1. amorphous In-Zn mixed oxide with a molar In-to-Zn ratio of 1:3, Zn atom (with a share of the trapped electrons; neighbours O at 2.01, 2.02 and 2.04 Å; nearest metal Zn at 2.45 Å; 3.51 Å from the defect) at interstitial H (charge -1; as a hydroxyl; nearest metals Zn at 2.5 Å, Zn at 2.6 Å, Zn at 2.7 Å, Zn at 2.7 Å and Zn at 2.8 Å): LAK ΔSCF on r²SCAN geometries (remark: not checked against measurements; a learned potential made the glass; it may ionize in a larger cell; metals trap two of the electrons, and in HSE06 such forms are almost never as stable as charge +1; includes a lasting rearrangement of the glass; without the cell's charged background, about 0.2 eV higher per unit of positive charge) core-level Zn 2p binding-energy shift (relative to its element's mean in the defect-free film) 0.10 eV
2. amorphous In-Ga-Zn oxide (In:Ga:Zn = 5:1:6), Zn atom (with a share of the trapped electrons; neighbours O at 1.92, 2.03 and 2.11 Å; nearest metal In at 2.56 Å; 1.76 Å from the defect) at an O vacancy with one H 3.7 Å away (charge -1; as H on metal; the missing O was bonded to 2 In and 2 Zn; the metals nearest to the vacant site are Zn at 1.8 Å, In at 2.0 Å, Zn at 2.3 Å, In at 2.7 Å and In at 3.4 Å): LAK ΔSCF on r²SCAN geometries (remark: not checked against measurements; a learned potential made the glass; it may ionize in a larger cell; metals trap two of the electrons, and in HSE06 such forms are almost never as stable as charge +1; without the cell's charged background, about 0.2 eV higher per unit of positive charge) core-level Zn 2p binding-energy shift (relative to its element's mean in the defect-free film) -0.25 eV